{"formula": "BaTe2O6", "sg": "Cmcm", "case": "gap: G0W0", "xc": "G0W0@r²SCAN", "calculated least direct gap by G0W0, before the exciton [eV]": 4.51}
{"formula": "Rb7Na3Er4(IO3)F21", "sg": "R3m", "case": "gap: G0W0", "xc": "G0W0@r²SCAN", "remark": "4f levels left out", "calculated least direct gap by G0W0, before the exciton [eV]": 8.29}
{"formula": "K10Sn(PO4)4", "sg": "P1", "case": "gap: G0W0", "xc": "G0W0@r²SCAN", "calculated least direct gap by G0W0, before the exciton [eV]": 7.13}
{"formula": "Ba3WN4", "sg": "I-43m", "xc": "G0W0@r²SCAN", "calculated least direct gap by G0W0, before the exciton [eV]": 3.00}
{"formula": "thortveitite (scandium disilicate)", "sg": "C2/m", "case": "gap: G0W0", "xc": "G0W0@r²SCAN", "calculated least direct gap by G0W0, before the exciton [eV]": 8.05}
{"formula": "Ge2TeO6", "sg": "P-31m", "case": "gap: G0W0", "xc": "G0W0@r²SCAN", "calculated least direct gap by G0W0, before the exciton [eV]": 3.52}
{"formula": "Sr7Y2O10", "sg": "R-3m", "case": "gap: G0W0", "xc": "G0W0@r²SCAN", "calculated least direct gap by G0W0, before the exciton [eV]": 5.86}
{"formula": "KHgCl3", "sg": "Pnma", "case": "gap: G0W0", "xc": "G0W0@r²SCAN", "calculated least direct gap by G0W0, before the exciton [eV]": 4.78}